H-passivated Si(110), reaction SiCl2(g) + H* → SiHCl2* (insertion in a surface bond) at a surface Si atom, 1.25 nm² cell; ωB97M-V//r2SCAN+rVV10 with a CCSD(T) cluster correction (remark: not checked against measurements); E_ads of the unreacted molecule (negative = bound) -0.37 eV; product energy referenced to the separated reactants -1.83 eV
OH-terminated α-cristobalite SiO2(101), 4.9 single SiOH/nm², reaction O-Hf(OMe)3* + H2O → O-Hf(OH)(OMe)2* + MeOH (co-reactant's ligand exchange; following O-H* + Hf(OMe)4 → O-Hf(OMe)3* + MeOH; the grafted Hf is bonded to one O and one OH of the surface), 1.63 nm² cell; r2SCAN+rVV10 (remark: not checked against measurements); E_ads of the unreacted molecule (negative = bound) -0.93 eV; reaction energy ΔE, separated reactants → separated products 0.03 eV; energy of the adsorbed products relative to the separated reactants, before desorption -0.79 eV; desorption energy E_des (gaseous product) 0.82 eV
amorphous Si3N4 slab bearing 4.3 NH2 and 4.3 NH per square nanometer of surface, etch step (*N)2(*NH)Si(NH2) + HF(g) → (*N)2(*NH)SiF + NH3(g) (HF replacing NH2), at the Si that starts bonded to N at 1.71, N at 1.71, N at 1.81 and N at 1.85 Å, whose 1.71 Å bond breaks, 1.16 nm² cell; rev-vdW-DF2//r2SCAN+rVV10 (remark: not checked against measurements; one patch of a glass that a learned potential made; one site of one small amorphous model; the surface is metastable, as it has a lower form); adsorption energy ΔE_ads of the unreacted species (more negative = more strongly bound) -0.64 eV; net energy change from separated reactants to separated products at the best site located -0.92 eV
non-crystalline HfO2 with 6.7 surface OH per nm², reaction O-H* + Ti(OiPr)4 → O-Ti(OiPr)3* + iPrOH (first ligand exchange), 1.19 nm² cell; rev-vdW-DF2//r2SCAN+rVV10 (remark: not checked against measurements; one patch of a glass that a learned potential made); E_ads of the unreacted molecule (negative = bound) -2.10 eV; reaction energy ΔE, separated reactants → separated products -0.88 eV; reaction energy for the lowest-energy site found, between separated reactants and separated products -1.35 eV; energy of the adsorbed products relative to the separated reactants, before desorption -1.92 eV; desorption energy E_des (gaseous product) 1.04 eV
otherwise H-terminated Si(001)-(2×1), reaction Si2H6(g) → SiH3* + SiH3* (dissociative adsorption; SiH3 goes to the Ge atom and SiH3 to the Si atom) at neighbouring atoms of two dimers in one row (bare Si and bare Ge), 2.36 nm² cell; HSE06-D3(BJ)//r2SCAN+rVV10 (remark: not checked against measurements); E_ads of the unreacted molecule (negative = bound) -0.66 eV; product energy referenced to the separated reactants -2.81 eV
H-saturated Ge(100)-(2×1) dimer surface, one H per dimer atom, reaction Ge-H* + WF6 → Ge-WF5* + HF (ligand exchange on a hydrogen-ended surface), 1.28 nm² cell; HSE06-D3(BJ)//r2SCAN+rVV10 with a ωB97M-V cluster correction (remark: not checked against measurements); E_ads of the unreacted molecule (negative = bound) -0.39 eV; reaction energy ΔE, separated reactants → separated products 0.63 eV; energy of the adsorbed products relative to the separated reactants, before desorption 0.45 eV; desorption energy E_des (gaseous product) 0.18 eV
4H-SiC(000-1) with bilayer steps and an adsorbed H layer, reaction CH3(g) + H* → CH4(g) (abstraction by a radical) at a surface Si atom at a step's edge, 2.62 nm² cell; ωB97M-V//r2SCAN+rVV10 with a CCSD(T) cluster correction (remark: not checked against measurements); E_ads of the unreacted molecule (negative = bound) -0.14 eV; reaction energy ΔE, separated reactants → separated products -0.73 eV; energy of the adsorbed products relative to the separated reactants, before desorption -0.90 eV; desorption energy E_des (gaseous product) 0.17 eV
non-crystalline Ta2O5 with 4.7 surface OH per nm², reaction O-H* + Zr(NMe2)4 → O-Zr(NMe2)3* + HNMe2 (first ligand exchange), 1.27 nm² cell; ωB97M-V//r2SCAN+rVV10 (remark: not checked against measurements; one patch of a glass that a learned potential made); E_ads of the unreacted molecule (negative = bound) -1.61 eV; energy of the adsorbed products relative to the separated reactants, before desorption -2.21 eV